First-principles data

1. Pt(CH3)2(CO) + Si2H6 → Pt(SiH3)2(CH3)2(CO) (gas phase, oxidative addition): ωB97X-D3(BJ) (remark: a species has a lower, rearranged form; the bond is only partly broken in the product) charge on the platinum centre in the product by Hirshfeld partitioning 0.30 e
2. PtCl2(CO) + HI → PtHCl2I(CO) (gas phase, oxidative addition): ωB97X-D3(BJ) (remark: a species has a lower, rearranged form) charge on the platinum centre in the product by Hirshfeld partitioning 0.43 e